First-principles data

Task: estimate the PET-OMat-S (machine-learned potential) result for Ru4RhNi [No. 156].
Answer: incompressibility 268 GPa

Q: What does EAM (force field) give for Fe6PdNi5 [No. 65] (remark: without LO-TO splitting)?
A: The maximum zone-center phonon frequency (no LO-TO splitting) is 286 cm-1.